DFT results

With r2SCAN, we obtain for diffusion of C atoms along the Σ5 (210) symmetric tilt grain boundary ([001] tilt axis) in bcc Nb (remark: this method missed its lab check) a segregation energy referenced to the solute's lowest-energy site in bulk Nb (negative values favor segregation) of -0.73 eV.